First-principles data

crystal	system	functional	remark	result
elementary step CHCCHC* → CCHC* + CH* on Ir(111) at an O precoverage of 5.8 nm⁻²	1.03 nm² cell	r²SCAN+rVV10//rev-vdW-DF2	the same calculation in rev-vdW-DF2 missed its lab check on clean surfaces' barriers; the barrier may be too high, as the path starts above the reactants' lowest state; the layer rearranges into a higher form than its reference, and a lower one may exist	intrinsic activation energy of the surface step, from the adsorbed reactant 1.69 eV; reverse Ea relative to isolated adsorbed products 1.68 eV
the reaction Rh(hfac)(CO)2* → Rh(CF3C(O)CC(CF3)O)(CO)2* + H* on Rh(211) precovered with 5.6 NH per nm²	1.78 nm² cell, hfac: hexafluoroacetylacetonate	RPBE//rev-vdW-DF2	the reactant is unbound in this method, so this means little	intrinsic activation energy of the surface step, from the adsorbed reactant 1.35 eV